Computed values

Li on Ta's site in amorphous Ta75Si25, mean over sites by RPBE on r2SCAN geometries (remark: not checked against measurements; a learned potential made the glass; sites were chosen for an easy hop of the host's atom) => attractive interaction energy with a neighbouring Ta vacancy (negative if repulsive) 0.18 eV, ΔE‡ for the hop into a neighboring Ta vacancy 0.17 eV, ΔE<sub>a</sub> vs Ta self-diffusion, vacancy hop (barrier difference − binding) -0.48 eV
Pt-for-Ta substitution in amorphous Ni<sub>50</sub>Ta<sub>50</sub>, averaged over sites by RPBE on r2SCAN geometries (remark: not checked against measurements; a learned potential made the glass; only 2 sites gave a value; sites were chosen for an easy hop of the host's atom) => attractive interaction energy with a neighbouring Ta vacancy (negative if repulsive) -0.20 eV, ΔE‡ for the hop into a neighboring Ta vacancy 0.61 eV
Hf on Ta's site in amorphous Ta75Si25, mean over sites by r2SCAN meta-GGA (remark: not checked against measurements; a learned potential made the glass; only 2 sites gave a value; sites were chosen for an easy hop of the host's atom) => attractive interaction energy with a neighbouring Ta vacancy (negative if repulsive) 0.28 eV, ΔE‡ for the hop into a neighboring Ta vacancy 0.41 eV, ΔE<sub>a</sub> vs Ta self-diffusion, vacancy hop (barrier difference − binding) -0.59 eV
Re-for-Ta substitution in amorphous Ta<sub>50</sub>N<sub>32</sub>O<sub>18</sub>, averaged over sites by PBEsol on r2SCAN geometries (remark: not checked against measurements; a learned potential made the glass; only 2 sites gave a value; sites were chosen for an easy hop of the host's atom) => attractive interaction energy with a neighbouring Ta vacancy (negative if repulsive) -0.06 eV, ΔE<sub>a</sub> vs Ta self-diffusion, vacancy hop (barrier difference − binding) 0.77 eV
V atom occupying an Ta site in amorphous Ta<sub>50</sub>C<sub>25</sub>N<sub>25</sub>, averaged over sites by r2SCAN meta-GGA (remark: not checked against measurements; a learned potential made the glass; sites were chosen for an easy hop of the host's atom) => attractive interaction energy with a neighbouring Ta vacancy (negative if repulsive) -0.25 eV, ΔE‡ for the hop into a neighboring Ta vacancy 0.74 eV, ΔE<sub>a</sub> vs Ta self-diffusion, vacancy hop (barrier difference − binding) -0.36 eV
Si-for-Ta substitution in amorphous TaC, averaged over sites by RPBE on r2SCAN geometries (remark: not checked against measurements; a learned potential made the glass; some hops differ from the host atom's; only 1 site gave a value; sites were chosen for an easy hop of the host's atom) => attractive interaction energy with a neighbouring Ta vacancy (negative if repulsive) 0.54 eV, ΔE<sub>a</sub> vs Ta self-diffusion, vacancy hop (barrier difference − binding) -1.65 eV
Cu-for-Ta substitution in amorphous TaB<sub>2</sub>, averaged over sites by PBEsol on r2SCAN geometries (remark: not checked against measurements; a learned potential made the glass; some hops differ from the host atom's; only 2 sites gave a value; sites were chosen for an easy hop of the host's atom) => attractive interaction energy with a neighbouring Ta vacancy (negative if repulsive) -0.02 eV
Sb-for-Ta substitution in amorphous Ta<sub>75</sub>Si<sub>25</sub>, averaged over sites by r2SCAN meta-GGA (remark: not checked against measurements; a learned potential made the glass; only 2 sites gave a value; sites were chosen for an easy hop of the host's atom) => attractive interaction energy with a neighbouring Ta vacancy (negative if repulsive) 0.31 eV